DFT results

1. rhombohedral Zn$_{16}$AgZr$_{2}$ (R3m): r2SCAN ε″ (interband, 0.5 eV) 62, ε″ (interband, 0.75 eV) 51, ε″ (interband, 1 eV) 34, ε″ (interband, 1.25 eV) 26, ε″ (interband, 1.5 eV) 25, ε″ (interband, 2 eV) 22
2. Ag5In2Sn2 (P-1): r2SCAN ε″ (interband, 3 eV) 8.0, ε″ (interband, 5 eV) 3.0
3. tetragonal Cu$_{2}$Ni$_{5}$Fe (I4/mmm): r2SCAN ε″ (interband, 0.5 eV) 47, ε″ (interband, 0.75 eV) 51, ε″ (interband, 1 eV) 47, ε″ (interband, 1.25 eV) 35, ε″ (interband, 1.5 eV) 34, ε″ (interband, 2 eV) 24
4. tetragonal Ir$_{2}$Rh$_{4}$Sc$_{2}$B (I4/mmm): r2SCAN ε″ (interband, 0.5 eV) 54, ε″ (interband, 0.75 eV) 55, ε″ (interband, 1 eV) 43, ε″ (interband, 1.25 eV) 26, ε″ (interband, 1.5 eV) 21, ε″ (interband, 2 eV) 14